Q: What does HSE06-D3(BJ)//r²SCAN+rVV10 with a ωB97M-V cluster correction give for the etch step (*O)2SiF2 + CF2(g) → (*O)SiF2-CF2-*O (CF2 inserting into the Si-O back bond; once the site has reacted with 1 HF) on a-SiO2 with 4.1 F atoms/nm² (at a site with one Si that starts bonded to F at 1.56, F at 1.57, O at 1.60 and O at 1.60 Å, whose 1.60 Å bond breaks, 1.45 nm² cell) (remark: r2SCAN+rVV10 missed its lab check on barriers; one patch of a glass that a learned potential made; one site of one small amorphous model; the surface is metastable, as it has a lower form)?
A: The activation energy Ea with respect to the adsorbed reactant state is 0.82 eV, the E(TS) − E(separated reactants) is 0.59 eV, the Ea (reverse) is 1.19 eV and the overall forward barrier (maximum energy rise between any two states in reaction order) is 0.82 eV.

Task: estimate the r²SCAN+rVV10 result for the etch step (*Ge)(*GeF)GeF2 + H(g) → (*Ge)GeHF2 + *GeF• (H• breaking the Ge-Ge chain bond; once the site has reacted with 1 F2) on Ge(110) with a full layer of F, one on each top Ge atom (1.36 nm² cell) (remark: this method missed its lab check on barriers; no saddle was found; semilocal DFT tends to lower or remove radicals' barriers).
Answer: energy barrier from the start of the reaction path 0.00 eV